DFT results

Task: estimate the r²SCAN+rVV10 result for the reaction F* + MoCl5 → Cl* + MoFCl4 on a-SiO<sub>2</sub> surface covered with fluorine at 4.1 atoms/nm² (1.45 nm² cell) (remark: one patch of a glass that a learned potential made; the slab has a lower form).
Answer: length of the new Cl-Si bond in the product 2.02 Å

Task: estimate the r²SCAN+rVV10 result for the reaction F* + MoCl5 → Cl* + MoFCl4 on a-Si<sub>3</sub>N<sub>4</sub> with 4.3 F/nm² and 4.3 NH/nm² (1.16 nm² cell) (remark: its edge-sharing tetrahedra may be unusually reactive; one patch of a glass that a learned potential made; the slab has a lower form).
Answer: length of the new Cl-Si bond in the product 2.08 Å